First-principles data

According to r2SCAN, Sc5Pd2Pt in I4/mcm has a total DOS at the Fermi energy calculated with SOC of 1.01 per eV per atom.
According to r2SCAN, Au2InBi in Pm has a total DOS at the Fermi energy calculated with SOC of 0.38 per eV per atom.
According to r2SCAN, Y3AuO in Cmcm has a total DOS at the Fermi energy calculated with SOC of 0.74 per eV per atom.
According to r2SCAN, rhombohedral Ni2SnSr in R-3m has a total DOS at the Fermi energy calculated with SOC of 0.56 per eV per atom.
At the r2SCAN level, BaPd2SnP in P4/nmm shows a total DOS at the Fermi energy calculated with SOC of 0.50 per eV per atom.
According to r2SCAN, Au7In2Bi in Cmmm has a total DOS at the Fermi energy calculated with SOC of 0.36 per eV per atom.
According to r2SCAN, tetragonal Ag2BiGa2 in P4/mbm has a total DOS at the Fermi energy calculated with SOC of 0.37 per eV per atom.
According to r2SCAN, tetragonal AcFeHP in P4/nmm has a total DOS at the Fermi energy calculated with SOC of 0.10 per eV per atom.
At the r2SCAN level, tetragonal IrNi2Si in P4/mmm shows a total DOS at the Fermi energy calculated with SOC of 0.47 per eV per atom and a cohesive energy with SOC of 5.43 eV/atom.
According to r2SCAN, tetragonal Ga2IrRh in P4/mmm has a total DOS at the Fermi energy calculated with SOC of 0.34 per eV per atom.
At the r2SCAN level, monoclinic Ag2La3Sn4 in C2/m shows a total DOS at the Fermi energy calculated with SOC of 0.38 per eV per atom.
According to r2SCAN, monoclinic Au3CaMg9 in C2/m has a total DOS at the Fermi energy calculated with SOC of 0.42 per eV per atom.